Calculated properties

PET-OMat-S (machine-learned potential) gives a (100)-oriented orthorhombic CoHf₃Ge₂ surface (Pnma, orthorhombic) (thickness t = 10.5 Å) a surface energy γ of 1.57 J m-2.